According to CCSD(T)//ωB97X-D3(BJ), gaseous Mo(EtCp)H2 (name: (ethylcyclopentadienyl)dihydridomolybdenum) (remark: not checked against measurements) has an IE_v of 7.60 eV, an AIE (cation rearranges) of 6.43 eV and a vertical electron affinity (VEA) of 0.79 eV.
According to CCSD(T)//ωB97X-D3(BJ), gaseous SiCl3(OSiMe3) (name: trichloro(trimethylsiloxy)silane) (remark: not checked against measurements) has an IE_v of 10.81 eV, an AIE of 9.70 eV, an adiabatic electron affinity of 0.27 eV and a first VDE of the corresponding monoanion of 2.59 eV.
At the CCSD(T)//ωB97X-D3(BJ) level, gaseous OsOCl4 (name: tetrachlorooxoosmium) (remark: not checked against measurements) shows an IE_v of 10.30 eV, an AIE of 10.25 eV, a vertical electron affinity (VEA) of 3.17 eV, an adiabatic electron affinity of 3.82 eV and a first VDE of the corresponding monoanion of 4.09 eV.
According to ωB97M-V//ωB97X-D3(BJ), gaseous La(NH2)(NMe2)2 (name: amidobis(dimethylamido)lanthanum) (remark: not checked against measurements) has an IE_v of 7.31 eV, an AIE of 6.65 eV, a vertical electron affinity (VEA) of 0.04 eV, an adiabatic electron affinity of 0.19 eV and a first VDE of the corresponding monoanion of 0.35 eV.
According to ωB97M-V//ωB97X-D3(BJ), gaseous SeH(NiPr2) (name: (diisopropylamido)hydridoselenium) (remark: not checked against measurements) has an IE_v of 8.19 eV, an adiabatic EA (anion relaxes to weakly associated fragments) of 0.63 eV and a vertical photodetachment energy of the anion (loosely associated fragments) of 2.46 eV.
According to r2SCAN-D4//ωB97X-D3(BJ), gaseous SiF3(hmds) (name: (bis(trimethylsilyl)amino)trifluorosilane) (remark: not checked against measurements) has an IE_v of 8.95 eV and an AIE of 8.60 eV.
At the B2GP-PLYP-D3(BJ)//ωB97X-D3(BJ) level, gaseous CrCp(NH2) (name: amido(cyclopentadienyl)chromium) (remark: not checked against measurements; spin-contaminated) shows an IE_v of 6.86 eV.
At the CCSD(T)//ωB97X-D3(BJ) level, gaseous TiCl2(NEtMe) (name: dichloro(ethylmethylamido)titanium) (remark: not checked against measurements; a large triples correction) shows an IE_v of 7.52 eV.
At the r2SCAN-D4//ωB97X-D3(BJ) level, gaseous Rh(iPr-amd)(C2H4) (name: (N,N'-diisopropylacetamidinato)(ethylene)rhodium) (remark: not checked against measurements) shows an IE_v of 6.36 eV, an AIE of 6.15 eV, a vertical electron affinity (VEA) of 0.30 eV, an adiabatic electron affinity of 0.89 eV and a first VDE of the corresponding monoanion of 1.49 eV.
At the CCSD(T)//ωB97X-D3(BJ) level, gaseous AcOnBu (name: butyl acetate) shows an IE_v of 10.38 eV.
At the B2GP-PLYP-D3(BJ)//ωB97X-D3(BJ) level, gaseous CrCp(CO)(NO) (name: carbonyl(cyclopentadienyl)(nitrosyl)chromium) (remark: not checked against measurements) shows an IE_v of 7.13 eV, a vertical electron affinity (VEA) of 0.44 eV, an adiabatic electron affinity of 0.79 eV and a first VDE of the corresponding monoanion of 0.94 eV.
At the CCSD(T)//ωB97X-D3(BJ) level, gaseous P(SiMe3)Cl2 (name: dichloro(trimethylsilyl)phosphine) (remark: not checked against measurements) shows an IE_v of 8.80 eV, an AIE of 8.21 eV, an adiabatic electron affinity of 1.26 eV and a first VDE of the corresponding monoanion of 3.18 eV.
At the CCSD(T)//ωB97X-D3(BJ) level, gaseous BF3(thf) (name: trifluoro(tetrahydrofuran)boron) (remark: not checked against measurements) shows an IE_v of 11.83 eV and an adiabatic ionization energy (cation is a weakly bound complex of fragments) of 9.96 eV.
At the PBE0-D3(BJ)//ωB97X-D3(BJ) level, gaseous V(OH)(OEt)3 (name: triethoxo(hydroxo)vanadium) (remark: not checked against measurements) shows an IE_v of 7.56 eV, an AIE of 6.82 eV, a vertical electron affinity (VEA) of 0.34 eV, an adiabatic electron affinity of 1.26 eV and a first VDE of the corresponding monoanion of 1.98 eV.
At the PBE0-D3(BJ)//ωB97X-D3(BJ) level, gaseous Pt(CO)2(PMe3) (name: dicarbonyl(trimethylphosphine)platinum) (remark: not checked against measurements) shows an IE_v of 7.71 eV, an AIE of 6.92 eV, a vertical electron affinity (VEA) of 0.44 eV, an adiabatic electron affinity of 0.64 eV and a first VDE of the corresponding monoanion of 0.75 eV.
According to CCSD(T)//ωB97X-D3(BJ), gaseous WO2(OMe)2 (name: dimethoxodioxotungsten) (remark: not checked against measurements) has an IE_v of 10.75 eV, an AIE of 10.15 eV, an adiabatic electron affinity of 0.85 eV and a first VDE of the corresponding monoanion of 2.02 eV.
According to PBE0-D3(BJ)//ωB97X-D3(BJ), gaseous Nb(CF3)Cl4 (name: tetrachloro(trifluoromethyl)niobium) (remark: not checked against measurements) has an IE_v of 10.66 eV, an AIE of 8.91 eV, a vertical electron affinity (VEA) of 2.71 eV, an adiabatic electron affinity of 3.21 eV and a first VDE of the corresponding monoanion of 3.69 eV.
According to PBE0-D3(BJ)//ωB97X-D3(BJ), gaseous LaCl2(NEt2) (name: dichloro(diethylamido)lanthanum) (remark: not checked against measurements) has an IE_v of 8.06 eV, an AIE of 7.27 eV, a vertical electron affinity (VEA) of 0.90 eV, an adiabatic electron affinity of 0.97 eV and a first VDE of the corresponding monoanion of 1.11 eV.
According to CCSD(T)//ωB97X-D3(BJ), gaseous IrCp(OH2) (name: aqua(cyclopentadienyl)iridium) (remark: not checked against measurements; a ground state's spin is unsure) has an IE_v of 5.86 eV, an AIE of 5.67 eV, a vertical electron affinity (VEA) of 0.33 eV and an adiabatic EA (anion relaxes to weakly associated fragments) of 0.80 eV.
According to B2GP-PLYP-D3(BJ)//ωB97X-D3(BJ), gaseous Ru(NH2)(hfac)(CO)2 (name: amidodicarbonyl(hexafluoroacetylacetonato)ruthenium) (remark: not checked against measurements) has an IE_v of 8.89 eV, an AIE of 8.18 eV, a vertical electron affinity (VEA) of 1.23 eV, an adiabatic electron affinity of 2.08 eV and a first VDE of the corresponding monoanion of 3.60 eV.
At the B2GP-PLYP-D3(BJ)//ωB97X-D3(BJ) level, gaseous BMe2(CH2Ph) (name: (benzyl)dimethylborane) shows an IE_v of 8.57 eV and an AIE of 8.29 eV.
At the r2SCAN-D4//ωB97X-D3(BJ) level, gaseous CoCp(CO)(thf) (name: carbonyl(cyclopentadienyl)(tetrahydrofuran)cobalt) (remark: not checked against measurements; a ground state's spin is unsure) shows an IE_v of 6.21 eV, an AIE of 5.70 eV and an adiabatic EA (anion relaxes to weakly associated fragments) of 0.95 eV.
According to PBE0-D3(BJ)//ωB97X-D3(BJ), gaseous CrO2(OH)(OiPr) (name: hydroxo(isopropoxo)dioxochromium) (remark: not checked against measurements; the double hybrid and the other functionals disagree) has an IE_v of 10.48 eV, a vertical electron affinity (VEA) of 1.85 eV, an adiabatic electron affinity of 2.73 eV and a first VDE of the corresponding monoanion of 3.67 eV.
According to CCSD(T)//ωB97X-D3(BJ), gaseous BCl2(NC4H8) (name: dichloro(pyrrolidino)borane) has an IE_v of 9.41 eV.